Simulation summary

Ba2Sn3O8 [No. 12] by HSE06 -> computed smallest direct gap 4.40 eV
TiRhZn [No. 164] by r²SCAN -> formation energy per atom -0.59 eV per atom
HfTa5Nb6 [No. 71] by r²SCAN -> density ρ 12.38 g cm⁻³, energy relative to competing phases 35 meV per atom, cohesive energy E_c 7.03 eV per atom, total density of states (TDOS) at E_F 1.39 per eV per atom
ZnPbSb2 [No. 122] by r2SCAN+rVV10 -> net magnetization 0.00 μB/atom
ScZr3 [No. 221] by r²SCAN -> net magnetization 0.00 μB/atom
HfZrN (10-11) [No. 156] by r²SCAN -> ΔE_ads of undissociated H2O at the r²SCAN level -0.75 eV
zinc-blende gallium bismuthide (1 0 0) by r2SCAN+rVV10 -> surface energy 0.63 J m-2
LaNiAsH [No. 129] by r²SCAN -> volume per atom 16.2 A^3/atom
CaCu16Cd7Si8S32 [No. 8] by HSE06 -> computed VBM–CBM gap 2.39 eV
Rb4HgP2 [No. 166] by r²SCAN -> net magnetization 0.00 μB/atom
PrTi6As7O24 [P1], (100) surface by r²SCAN -> surface energy 0.75 J m-2
Ti3V3C [Fd-3m], (100) surface by r²SCAN -> electron work function 3.47 eV
ordered Mg0.75Zn0.25Se [No. 215] by r2SCAN+rVV10 -> shear modulus G 19 GPa, modulus of elasticity 52 GPa
Ba16HgMn7I48 [No. 2] by r2SCAN+U+rVV10, without spin-orbit coupling, averaged at 300 K, over all directions -> direction-averaged hole mass 8.76 mₑ
CsCl-type VTc (1 0 0) by r²SCAN -> surface energy 3.61 J m-2
delafossite-type NdCuO2 (11-20) by HSE06, as a correction to r2SCAN (remark: 4f levels left out) -> IP_HSE06 4.85 eV, HSE06 electron affinity 1.07 eV